La$_{2}$PdO$_{4}$ in Cmce
functional: HSE06
calculated smallest direct gap: 1.42 eV
calculated SOC-corrected band gap: 1.34 eV

CsIrNbO6 in Imma
functional: r2SCAN
calculated smallest direct gap: 0.33 eV
calculated SOC-corrected band gap: 0.34 eV

Sr2ScGaTe5 in Cmc21
functional: HSE06
calculated smallest direct gap: 1.31 eV
calculated SOC-corrected band gap: 1.04 eV
calculated minimum vertical band gap in the presence of SOC: 1.04 eV

ZrTi$_{2}$O$_{6}$ in Cm
functional: GW (G0W0@r2SCAN)
calculated smallest direct gap: 4.95 eV
Z$_{VBM}$: 0.75
Z$_{CBM}$: 0.74
calculated SOC-corrected band gap: 4.95 eV
calculated minimum vertical band gap in the presence of SOC: 4.95 eV